Computed values

According to r2SCAN+rVV10, a Pt atom (bonded to 4 C, and to 4 Mo of the surface) of intact adsorbed Pt(MeCp)Me3 on bare Mo(110) (coverage 0.89 per nm²) (remark: partly dissociated, with a bond stretched by over 18%) has a shortest Pt-C bond distance of 2.10 Å, a longest Pt–C bond of 2.29 Å, a shortest Pt–Mo_surf bond distance of 2.64 Å, a longest adsorbate–surface Pt–Mo bond of 2.99 Å and a vertical distance above the highest heavy atom of the adsorbate-free surface of 2.2 Å.